{"compound": "SrPtAsO6", "space_group": "#149", "method": "r2SCAN", "volume-normalized absorption cross section of a small nanosphere in water (400–700 nm) [μm²/μm³]": 4.1, "volume-normalized absorption cross section of a small nanosphere in water (700–1350 nm) [μm²/μm³]": 5.1}
{"compound": "BaRh2Zn", "space_group": "#160", "method": "r2SCAN", "volume-normalized absorption cross section of a small nanosphere in water (400–700 nm) [μm²/μm³]": 15, "volume-normalized absorption cross section of a small nanosphere in water (700–1350 nm) [μm²/μm³]": 4.6}
{"compound": "YbAu3Ga7", "space_group": "#167", "method": "r2SCAN", "volume-normalized absorption cross section of a small nanosphere in water (400–700 nm) [μm²/μm³]": 10, "volume-normalized absorption cross section of a small nanosphere in water (700–1350 nm) [μm²/μm³]": 3.1}
{"compound": "VIr2Al8", "space_group": "#71", "method": "r2SCAN", "volume-normalized absorption cross section of a small nanosphere in water (400–700 nm) [μm²/μm³]": 9.2, "volume-normalized absorption cross section of a small nanosphere in water (700–1350 nm) [μm²/μm³]": 3.6}
{"compound": "Cu5AgAu4", "space_group": "P4/mmm", "method": "r2SCAN", "volume-normalized absorption cross section of a small nanosphere in water (400–700 nm) [μm²/μm³]": 31, "volume-normalized absorption cross section of a small nanosphere in water (700–1350 nm) [μm²/μm³]": 1.2}
{"compound": "SrScAu2", "space_group": "#225", "method": "r2SCAN", "volume-normalized absorption cross section of a small nanosphere in water (400–700 nm) [μm²/μm³]": 29, "volume-normalized absorption cross section of a small nanosphere in water (700–1350 nm) [μm²/μm³]": 8.6}
{"compound": "YCo4Al8", "space_group": "#139", "method": "r2SCAN", "volume-normalized absorption cross section of a small nanosphere in water (400–700 nm) [μm²/μm³]": 14, "volume-normalized absorption cross section of a small nanosphere in water (700–1350 nm) [μm²/μm³]": 5.7}
{"compound": "Cu3Ag", "space_group": "#2", "method": "r2SCAN", "volume-normalized absorption cross section of a small nanosphere in water (400–700 nm) [μm²/μm³]": 31, "volume-normalized absorption cross section of a small nanosphere in water (700–1350 nm) [μm²/μm³]": 0.75}
{"compound": "BaPd2Si", "space_group": "Cmcm", "method": "r2SCAN", "volume-normalized absorption cross section of a small nanosphere in water (400–700 nm) [μm²/μm³]": 21, "volume-normalized absorption cross section of a small nanosphere in water (700–1350 nm) [μm²/μm³]": 6.1}
{"compound": "La2Zr3Zn2", "space_group": "#160", "method": "r2SCAN", "volume-normalized absorption cross section of a small nanosphere in water (400–700 nm) [μm²/μm³]": 13, "volume-normalized absorption cross section of a small nanosphere in water (700–1350 nm) [μm²/μm³]": 3.9}
{"compound": "Nd3Ag4Sn4", "space_group": "#71", "method": "r2SCAN", "volume-normalized absorption cross section of a small nanosphere in water (400–700 nm) [μm²/μm³]": 12, "volume-normalized absorption cross section of a small nanosphere in water (700–1350 nm) [μm²/μm³]": 4.9}
{"compound": "Ti2AuAl3", "space_group": "#194", "method": "r2SCAN", "volume-normalized absorption cross section of a small nanosphere in water (400–700 nm) [μm²/μm³]": 16, "volume-normalized absorption cross section of a small nanosphere in water (700–1350 nm) [μm²/μm³]": 5.2}